Computed values

| Compound | Case | Method | Remark | Result |
|---|---|---|---|---|
| α-cristobalite SiO2(101) with 4.9 single Si-OH groups per nm² | reaction O-Ga(NMe2)2* + H → O-Ga(NMe2)(NMeCH2)* + H2 (hydrogen abstraction by a radical; following O-H* + Ga(NMe2)3 → O-Ga(NMe2)2* + HNMe2; the grafted Ga is bonded to one O and one OH of the surface), 1.63 nm² surface cell | RPBE//r2SCAN+rVV10 | not checked against measurements | E_a from the adsorbed state -0.03 eV; ΔE‡ measured from the infinitely separated reactants 0.02 eV; reverse barrier height with respect to the products in their adsorbed state 0.64 eV |
| silicon (100)-(2×1) with a single hydrogen on each dimer atom | etch step (*Si)2SiBr2 + Br(g) → (*Si)SiBr3 + *Si• (Br• breaking the Si-Si back bond; once the site has reacted with 1 HBr), 1.18 nm² surface cell | rev-vdW-DF2//r2SCAN+rVV10 | r2SCAN+rVV10 missed its lab check on barriers; a barrierless path may exist; a structure isn't fully relaxed; its electronic state is in doubt; semilocal DFT tends to lower or remove radicals' barriers; the path was followed in a higher electronic state | activation barrier relative to the initial state 0.05 eV; reverse activation energy 0.10 eV; overall barrier (largest rise from any state to a later one) 0.05 eV |
| β-Si3N4(0001) with 6.0 NH2 and 6.0 NH per nm² | etch step (*N)2(*NH)Si(NH2) + HF(g) + H2O(g) → (*N)(*NH)SiF(NH2) + *NH + H2O(g) (HF breaking the Si-N back bond (to *N), with H2O as the proton's relay), 1.50 nm² cell | RPBE//r2SCAN+rVV10 | r2SCAN+rVV10 missed its lab check on barriers | E_a from the adsorbed state 2.42 eV; relative energy of the transition state, with the separated reactants as zero 1.75 eV; energy barrier of the back reaction from the adsorbed products 0.59 eV |
| H-terminated Ge(111) (one H per surface Ge atom) | etch step (*Ge)Si(OH)3 + HF(g) → *GeH + SiF(OH)3(g) (HF breaking the last Si-Ge back bond), 1.25 nm² surface cell | rev-vdW-DF2//r2SCAN+rVV10 | r2SCAN+rVV10 missed its lab check on barriers | E_a (from the adsorbed state) 1.47 eV; transition-state energy minus the sum of the isolated reactant energies 0.98 eV; energy barrier for the back reaction from the adsorbed product complex 2.17 eV |